PBE0-D3(BJ)//ωB97X-D3(BJ) gives the post-reaction complex of the ligand exchange InF₃ + AlCl₃ → InClF₂ + AlCl₂F in the gas phase (singlet) (remark: not checked against measurements) an enthalpy at 298 K with respect to the infinitely separated reactants of -291.5 kJ mol⁻¹.

PBE0-D3(BJ)//ωB97X-D3(BJ) (ωB97X-V for some structures) gives an intermediate of the gas-phase ligand exchange WOCl4 + Al(N(CH3)2)3 → WO(N(CH3)2)Cl3 + Al(N(CH3)2)2Cl (singlet, with both the old and the new bonds) (remark: not checked against measurements) an enthalpy at 298 K with respect to the infinitely separated reactants of -143.5 kJ mol⁻¹.

PBE0-D3(BJ)//ωB97X-D3(BJ) gives the Co(CO)₃···N₂H₄ precursor complex on the gas-phase oxidative-addition pathway to Co(NH₂)₂(CO)₃ (doublet) (remark: not checked against measurements) an enthalpy at 298 K with respect to the infinitely separated reactants of -74.0 kJ mol⁻¹.

PBE0-D3(BJ)//ωB97X-D3(BJ) predicts that the reactant complex of the gas-phase ligand exchange Ta((CH3)3CN)(N(CH3)2)3 + AlH3 → TaH((CH3)3CN)(N(CH3)2)2 + AlH2(N(CH3)2) (singlet) (remark: not checked against measurements) has an enthalpy at 298 K with respect to the infinitely separated reactants of -174.6 kJ mol⁻¹.

r²SCAN-D4//ωB97X-D3(BJ) gives the reactant complex of the gas-phase reaction HfCpCl3 + Si(NH2)(OSiH3)3 → Hf(NHSi(OSiH3)3)Cl3 + CpH (singlet; second reactant: a molecular model of an amino group on oxide; surface modeled: silicon oxynitride) (remark: not checked against measurements) an enthalpy at 298 K with respect to the infinitely separated reactants of -78.6 kJ mol⁻¹.

r²SCAN-D4//ωB97X-D3(BJ) gives the Mo(CO)₅···HI precursor complex on the gas-phase oxidative-addition pathway to MoHI(CO)₅ (singlet) (remark: not checked against measurements) an enthalpy at 298 K with respect to the infinitely separated reactants of -66.9 kJ mol⁻¹.

PBE0-D3(BJ)//ωB97X-D3(BJ) gives the RhCl(CO)···CH₃CH₂I precursor complex on the gas-phase oxidative-addition pathway to Rh(C₂H₅)ClI(CO) (triplet) (remark: not checked against measurements) an enthalpy at 298 K with respect to the infinitely separated reactants of -72.8 kJ mol⁻¹.

PBE0-D3(BJ)//ωB97X-D3(BJ) gives the product complex of the gas-phase silylation Ta((CH3)3CN)(N(CH3)2)3 + Si2H6 → Ta((CH3)3CN)(N(CH3)2)2(SiH3) + SiH3N(CH3)2 (singlet) (remark: not checked against measurements) an enthalpy at 298 K with respect to the infinitely separated reactants of 1.0 kJ mol⁻¹.

r²SCAN-D4//ωB97X-D3(BJ) gives the reactant complex of the gas-phase ligand exchange Ta(CH3)3Cl2 + AlH3 → TaH(CH3)3Cl + AlH2Cl (singlet) (remark: not checked against measurements) an enthalpy at 298 K with respect to the infinitely separated reactants of -71.3 kJ mol⁻¹.

PBE0-D3(BJ)//ωB97X-D3(BJ) predicts that the post-reaction complex of the ligand exchange SiBr₄ + AlCl₃ → SiBr₃Cl + AlBrCl₂ in the gas phase (singlet) (remark: not checked against measurements) has an enthalpy at 298 K with respect to the infinitely separated reactants of -39.7 kJ mol⁻¹.

r²SCAN-D4//ωB97X-D3(BJ) predicts that the product complex of the gas-phase ligand exchange Cu(acac)2 + AlH(CH3)2 → CuH(acac) + Al(acac)(CH3)2 (doublet; acac: acetylacetonate) (remark: not checked against measurements) has an enthalpy at 298 K with respect to the infinitely separated reactants of -163.7 kJ mol⁻¹.

PW6B95-D3(BJ)//ωB97X-D3(BJ) gives the Ru(CO)₄···SiH₂Cl₂ precursor complex on the gas-phase oxidative-addition pathway to Ru(SiH₂Cl)Cl(CO)₄ (singlet) (remark: not checked against measurements) an enthalpy at 298 K with respect to the infinitely separated reactants of -24.6 kJ mol⁻¹.